Simulation summary

transition-state theory with Eckart tunneling on ωB97M-V//ωB97X-D3(BJ) predicts that the gas-phase formation of Zn(C₂H₅)Cl and C₂H₆ from Zn(C₂H₅)₂ and HCl by protonolysis (remark: this method missed its lab check on rates) has a log10 rate constant (cm3 molecule-1 s-1, 100 °C, high-P limit) of -16.7, a log10 rate constant (cm3 molecule-1 s-1, 200 °C, high-P limit) of -16.0, a log10 rate constant (cm3 molecule-1 s-1, 300 °C, high-P limit) of -15.5 and a log10 rate constant (cm3 molecule-1 s-1, 400 °C, high-P limit) of -15.1. transition-state theory with Eckart tunneling on CCSD(T)//ωB97X-D3(BJ) gives the gas-phase oxidative addition RhCl(CO)2 + N2H4 → Rh(NH2)2Cl(CO)2 (remark: the same calculation in ωB97M-V missed its lab check on rates; spin-contaminated; may be far slower at low pressure; the pair may be trapped as a complex; its basis overbinds saddles with such heavy atoms, so the barrier is probably too low) a log10 rate constant (cm3 molecule-1 s-1, 100 °C, high-P limit) of -19.8, a log10 rate constant (cm3 molecule-1 s-1, 200 °C, high-P limit) of -18.7, a log10 rate constant (cm3 molecule-1 s-1, 300 °C, high-P limit) of -17.9 and a log10 rate constant (cm3 molecule-1 s-1, 400 °C, high-P limit) of -17.3. transition-state theory with Eckart tunneling on r2SCAN-D4//ωB97X-D3(BJ) gives the gas-phase ligand exchange InCl3 + Si2H6 → InHCl2 + SiH3SiH2Cl (remark: not checked against measurements) a log10 rate constant (cm3 molecule-1 s-1, 100 °C, high-P limit) of -22.7, a log10 rate constant (cm3 molecule-1 s-1, 200 °C, high-P limit) of -20.9, a log10 rate constant (cm3 molecule-1 s-1, 300 °C, high-P limit) of -19.7 and a log10 rate constant (cm3 molecule-1 s-1, 400 °C, high-P limit) of -18.8. transition-state theory with Eckart tunneling on r2SCAN-D4//ωB97X-D3(BJ) gives the reaction of Nb(CH₃)₃Cl₂ with SiH₄ to form Nb(SiH₃)(CH₃)₂Cl₂ and CH₄ in the gas phase (remark: not checked against measurements) a log10 rate constant (cm3 molecule-1 s-1, 100 °C, high-P limit) of -28.5, a log10 rate constant (cm3 molecule-1 s-1, 200 °C, high-P limit) of -25.3, a log10 rate constant (cm3 molecule-1 s-1, 300 °C, high-P limit) of -23.2 and a log10 rate constant (cm3 molecule-1 s-1, 400 °C, high-P limit) of -21.7. transition-state theory with Eckart tunneling on ωB97M-V//ωB97X-D3(BJ) gives the oxidative addition reaction Ni(CO)₃ + H₂ → NiH₂(CO)₃ in the gas phase (remark: this method missed its lab check on rates; may be far slower at low pressure) a log10 rate constant (cm3 molecule-1 s-1, 100 °C, high-P limit) of -33.9, a log10 rate constant (cm3 molecule-1 s-1, 200 °C, high-P limit) of -29.2, a log10 rate constant (cm3 molecule-1 s-1, 300 °C, high-P limit) of -26.1 and a log10 rate constant (cm3 molecule-1 s-1, 400 °C, high-P limit) of -23.9. transition-state theory with Eckart tunneling on ωB97M-V//ωB97X-D3(BJ) (ωB97X-V for some structures) predicts that the gas-phase reaction MoOF4 + Si(OH)(CH3)(OSiH3)2 → MoO(OSi(CH3)(OSiH3)2)F3 + HF (second reactant: a molecular model of a silanol beside a methyl; surface modeled: a low-k organosilicate) (remark: not checked against measurements) has a log10 rate constant (cm3 molecule-1 s-1, 100 °C, high-P limit) of -16.5, a log10 rate constant (cm3 molecule-1 s-1, 200 °C, high-P limit) of -16.4, a log10 rate constant (cm3 molecule-1 s-1, 300 °C, high-P limit) of -16.3 and a log10 rate constant (cm3 molecule-1 s-1, 400 °C, high-P limit) of -16.2. transition-state theory with Eckart tunneling on ωB97M-V//ωB97X-D3(BJ) gives the gas-phase ligand exchange Ru(C2H5)Cp(CO)2 + AlH3 → RuHCp(CO)2 + AlH2(C2H5) (remark: not checked against measurements) a log10 rate constant (cm3 molecule-1 s-1, 100 °C, high-P limit) of -28.0, a log10 rate constant (cm3 molecule-1 s-1, 200 °C, high-P limit) of -25.0, a log10 rate constant (cm3 molecule-1 s-1, 300 °C, high-P limit) of -23.0 and a log10 rate constant (cm3 molecule-1 s-1, 400 °C, high-P limit) of -21.6. transition-state theory with Eckart tunneling on PBE0-D3(BJ)//ωB97X-D3(BJ) gives the vapor-phase ligand metathesis of WOF₄ with AlH₃ giving WH(O)F₃ and AlH₂F (remark: not checked against measurements; in ωB97M-V at 300 °C it's limited by collisions, so only an upper bound; overstated, as the saddle lies below the reactants) a log10 rate constant (cm3 molecule-1 s-1, 100 °C, high-P limit) of -9.4, a log10 rate constant (cm3 molecule-1 s-1, 200 °C, high-P limit) of -9.3, a log10 rate constant (cm3 molecule-1 s-1, 300 °C, high-P limit) of -9.3 and a log10 rate constant (cm3 molecule-1 s-1, 400 °C, high-P limit) of -9.2.